First-principles data

polar orthorhombic (Pca21) Hf0.5Zr0.5O2 with La on 6.25% of the cation sites and compensating vacancies on 1.56% of the O sites, zero stress, single Hf15Zr15La2O63 SQS, homogeneous polarization switching via Pbcm, O ions crossing the cation planes by r2SCAN (remark: the same calculation in r2SCAN+rVV10 missed its lab check; real films switch at far lower fields) -> ideal coercive field from the steepest point of the switching energy profile, forward 17.1 MV/cm, homogeneous-switching coercive field from the path's steepest slope, backward 16.6 MV/cm
wurtzite AlN alloyed with Sc at 50% of the cation sites, (0001)-oriented film at -3% epitaxial strain, biaxial, one Al24Sc24N48 special quasirandom structure, uniform switching through the hexagonal layered (h-BN-type) phase by r2SCAN+rVV10 (remark: this method missed its lab check; real films switch at far lower fields) -> ideal coercive field from the steepest point of the switching energy profile, forward 22.4 MV/cm, homogeneous-switching coercive field from the path's steepest slope, backward 22.0 MV/cm
polar orthorhombic (Pca21) HfO2 with Ce on 6.25% of the cation sites, (001) film at -2% biaxial strain, one quasi-random Hf30Ce2O64 cell, uniform polarization reversal through the tetragonal structure by PBEsol (remark: the same calculation in r2SCAN+rVV10 missed its lab check; real films switch at far lower fields) -> ideal coercive field from the steepest point of the switching energy profile, forward 16.5 MV/cm, homogeneous-switching coercive field from the path's steepest slope, backward 15.9 MV/cm
polar orthorhombic (Pca21) Hf0.5Zr0.5O2 with Gd on 6.25% of the cation sites and compensating vacancies on 1.56% of the O sites, (001) epitaxial film, biaxial strain of 0%, alloy modelled by one Hf15Zr15Gd2O63 SQS, spatially uniform switching via a tetragonal structure by PBEsol (remark: the same calculation in r2SCAN+rVV10 missed its lab check; real films switch at far lower fields) -> ideal coercive field from the steepest point of the switching energy profile, forward 10.7 MV/cm, homogeneous-switching coercive field from the path's steepest slope, backward 7.1 MV/cm
polar orthorhombic (Pca21) Hf0.5Zr0.5O2 with Mg on 3.12% of the cation sites and compensating vacancies on 1.56% of the O sites, (111) film, -2% biaxial strain, Zr16Hf15MgO63 SQS cell, homogeneous polarization switching via Pbcm with O crossing the cation planes by PBEsol (remark: the same calculation in r2SCAN+rVV10 missed its lab check; real films switch at far lower fields) -> ideal coercive field from the steepest point of the switching energy profile, forward 15.3 MV/cm, homogeneous-switching coercive field from the path's steepest slope, backward 15.6 MV/cm
C-alloyed polar Pca2₁ Hf0.5Zr0.5O2 with C on 3.12% of cation sites, σ = 0, one Zr16Hf15CO64 SQS supercell, coherent polarization reversal with polar/spacer layer exchange by PBEsol (remark: the same calculation in r2SCAN+rVV10 missed its lab check; real films switch at far lower fields) -> ideal coercive field from the steepest point of the switching energy profile, forward 13.1 MV/cm, homogeneous-switching coercive field from the path's steepest slope, backward 7.7 MV/cm
polar orthorhombic (Pca21) ZrO2 with Ba on 3.12% of the cation sites and compensating vacancies on 1.56% of the O sites, (111) film, -2% biaxial strain, Zr31BaO63 SQS cell, homogeneous polarization switching via Pbcm with O crossing the cation planes by r2SCAN+rVV10 (remark: this method missed its lab check; real films switch at far lower fields) -> ideal coercive field from the steepest point of the switching energy profile, forward 13.3 MV/cm, homogeneous-switching coercive field from the path's steepest slope, backward 15.2 MV/cm
polar orthorhombic (Pca21) ZrO2 with Sc on 6.25% of the cation sites and compensating vacancies on 1.56% of the O sites, (001) epitaxial film, biaxial strain of +2%, alloy modelled by one Zr30Sc2O63 SQS, spatially uniform switching via a tetragonal structure by r2SCAN+rVV10 (remark: this method missed its lab check; the tetragonal structure is no minimum here, so the path may pass by others; real films switch at far lower fields) -> ideal coercive field from the steepest point of the switching energy profile, forward 8.1 MV/cm, homogeneous-switching coercive field from the path's steepest slope, backward 7.0 MV/cm
polar orthorhombic (Pca21) Hf0.5Zr0.5O2 with Ca on 3.12% of the cation sites and compensating vacancies on 1.56% of the O sites, (001) epitaxial film, biaxial strain of -1%, alloy modelled by one Zr16Hf15CaO63 SQS, spatially uniform switching via a tetragonal structure by LDA (remark: the same calculation in r2SCAN+rVV10 missed its lab check; real films switch at far lower fields) -> ideal coercive field from the steepest point of the switching energy profile, forward 9.7 MV/cm, homogeneous-switching coercive field from the path's steepest slope, backward 7.9 MV/cm
Ga,Ta-codoped polar orthorhombic ZrO2 (Pca2₁) with 3.12% Ga and 3.12% Ta on the cation sites, σ = 0, one Zr30GaTaO64 SQS supercell, coherent polarization reversal with polar/spacer layer exchange by r2SCAN (remark: the same calculation in r2SCAN+rVV10 missed its lab check; another path to the same state is lower; real films switch at far lower fields) -> ideal coercive field from the steepest point of the switching energy profile, forward 10.0 MV/cm, homogeneous-switching coercive field from the path's steepest slope, backward 10.0 MV/cm
polar orthorhombic (Pca21) HfO2, (011) film at +1% biaxial strain, uniform polarization reversal through the tetragonal structure by r2SCAN+rVV10 (remark: this method missed its lab check; the tetragonal structure is no minimum here, so the path may pass by others; real films switch at far lower fields) -> ideal coercive field from the steepest point of the switching energy profile, forward 18.5 MV/cm, homogeneous-switching coercive field from the path's steepest slope, backward 18.5 MV/cm
polar orthorhombic (Pca21) HfO2 with Lu on 12.5% of the cation sites and compensating vacancies on 3.12% of the O sites, stress-free, one Hf28Lu4O62 SQS, homogeneous ferroelectric reversal along the tetragonal-mediated path by r2SCAN+rVV10 (remark: this method missed its lab check; the tetragonal structure is distorted; real films switch at far lower fields) -> ideal coercive field from the steepest point of the switching energy profile, forward 14.0 MV/cm, homogeneous-switching coercive field from the path's steepest slope, backward 7.7 MV/cm
In,Nb-codoped polar orthorhombic ZrO2 (Pca2₁) with 12.5% In and 12.5% Nb on the cation sites, σ = 0, one Zr24In4Nb4O64 SQS supercell, coherent polarization reversal with polar/spacer layer exchange by r2SCAN (remark: the same calculation in r2SCAN+rVV10 missed its lab check; real films switch at far lower fields) -> ideal coercive field from the steepest point of the switching energy profile, forward 7.6 MV/cm, homogeneous-switching coercive field from the path's steepest slope, backward 7.7 MV/cm
polar orthorhombic (Pca21) ZrO2 with Ga on 3.12% of the cation sites and F on 1.56% of the anion sites, stress-free, one quasi-random Zr31GaO63F cell, uniform polarization reversal through the tetragonal structure by LDA (remark: the same calculation in r2SCAN+rVV10 missed its lab check; real films switch at far lower fields) -> ideal coercive field from the steepest point of the switching energy profile, forward 9.1 MV/cm, homogeneous-switching coercive field from the path's steepest slope, backward 7.9 MV/cm
wurtzite GaN alloyed with Mg at 2.08% of the metal sites and O at 2.08% of the non-metal sites, stress-free, single Ga47MgN47O special quasirandom structure, collective polarization reversal through the hexagonal-BN-like intermediate by r2SCAN+rVV10 (remark: this method missed its lab check; real films switch at far lower fields) -> ideal coercive field from the steepest point of the switching energy profile, forward 40.2 MV/cm, homogeneous-switching coercive field from the path's steepest slope, backward 40.1 MV/cm
wurtzite GaN with Ca on 12.5% of the cation sites and compensating vacancies on 4.17% of the N sites, stress-free, single Ga42Ca6N46 special quasirandom structure, collective polarization reversal through the hexagonal-BN-like intermediate by r2SCAN (remark: the same calculation in r2SCAN+rVV10 missed its lab check; real films switch at far lower fields) -> ideal coercive field from the steepest point of the switching energy profile, forward 32.9 MV/cm, homogeneous-switching coercive field from the path's steepest slope, backward 34.2 MV/cm
polar orthorhombic (Pca21) ZrO2 with Sr on 3.12% of the cation sites and compensating vacancies on 1.56% of the O sites, (001) film at +1% biaxial strain, one quasi-random Zr31SrO63 cell, uniform polarization reversal with oxygen crossing the cation planes, through Pbcm by PBEsol (remark: the same calculation in r2SCAN+rVV10 missed its lab check; real films switch at far lower fields) -> ideal coercive field from the steepest point of the switching energy profile, forward 14.9 MV/cm, homogeneous-switching coercive field from the path's steepest slope, backward 14.9 MV/cm
polar orthorhombic (Pca21) HfO2 with Pb on 6.25% of the cation sites and compensating vacancies on 3.12% of the O sites, stress-free, one quasi-random Hf30Pb2O62 cell, uniform polarization reversal through the tetragonal structure by LDA (remark: the same calculation in r2SCAN+rVV10 missed its lab check; the tetragonal structure is distorted; real films switch at far lower fields) -> ideal coercive field from the steepest point of the switching energy profile, forward 23.0 MV/cm, homogeneous-switching coercive field from the path's steepest slope, backward 13.9 MV/cm
Sc,Ta-codoped polar orthorhombic Hf0.5Zr0.5O2 (Pca2₁) with 6.25% Sc and 6.25% Ta on the cation sites, σ = 0, one Hf14Zr14Sc2Ta2O64 SQS supercell, coherent polarization reversal with polar/spacer layer exchange by PBEsol (remark: the same calculation in r2SCAN+rVV10 missed its lab check; another path to the same state is lower; real films switch at far lower fields) -> ideal coercive field from the steepest point of the switching energy profile, forward 15.3 MV/cm, homogeneous-switching coercive field from the path's steepest slope, backward 15.2 MV/cm
wurtzite AlN with Lu on 16.7% of the cation sites, (0001) film at 0% biaxial strain, one quasi-random Al40Lu8N48 cell, uniform polarization reversal through the layered hexagonal structure by r2SCAN (remark: the same calculation in r2SCAN+rVV10 missed its lab check; real films switch at far lower fields) -> ideal coercive field from the steepest point of the switching energy profile, forward 32.5 MV/cm, homogeneous-switching coercive field from the path's steepest slope, backward 32.5 MV/cm
Si-alloyed polar Pca2₁ ZrO2 with Si on 6.25% of cation sites, (001) film, -3% biaxial strain, Zr30Si2O64 SQS cell, homogeneous polarization switching via Pbcm with O crossing the cation planes by PBEsol (remark: the same calculation in r2SCAN+rVV10 missed its lab check; real films switch at far lower fields) -> ideal coercive field from the steepest point of the switching energy profile, forward 22.3 MV/cm, homogeneous-switching coercive field from the path's steepest slope, backward 22.1 MV/cm
Gd,Nb-codoped polar orthorhombic HfO2 (Pca2₁) with 6.25% Gd and 6.25% Nb on the cation sites, σ = 0, one Hf28Gd2Nb2O64 SQS supercell, coherent polarization reversal with polar/spacer layer exchange by r2SCAN+rVV10 (remark: this method missed its lab check; another path to the same state is lower; real films switch at far lower fields) -> ideal coercive field from the steepest point of the switching energy profile, forward 14.3 MV/cm, homogeneous-switching coercive field from the path's steepest slope, backward 14.7 MV/cm
wurtzite AlN alloyed with Be at 4.17% of the metal sites and O at 4.17% of the non-metal sites, stress-free, single Al46Be2N46O2 special quasirandom structure, collective polarization reversal through the hexagonal-BN-like intermediate by r2SCAN+rVV10 (remark: this method missed its lab check; real films switch at far lower fields) -> ideal coercive field from the steepest point of the switching energy profile, forward 31.2 MV/cm, homogeneous-switching coercive field from the path's steepest slope, backward 31.5 MV/cm
polar orthorhombic (Pca21) Hf0.5Zr0.5O2 with Sc on 12.5% of the cation sites and compensating vacancies on 3.12% of the O sites, stress-free, one Hf14Zr14Sc4O62 SQS, homogeneous ferroelectric reversal along the tetragonal-mediated path by r2SCAN+rVV10 (remark: this method missed its lab check; real films switch at far lower fields) -> ideal coercive field from the steepest point of the switching energy profile, forward 5.5 MV/cm, homogeneous-switching coercive field from the path's steepest slope, backward 5.2 MV/cm